DFT results

| Compound | Space group | System | Theory | Mean transverse strain [%] |
|---|---|---|---|---|
| rutile HfO2 | P42/mnm | +1% uniaxial strain along [110] | GGA-PBEsol | -0.133 |